HSE06 gives Al2Ga2In3N7 (space group No. 119) a calculated band gap of 1.9 eV.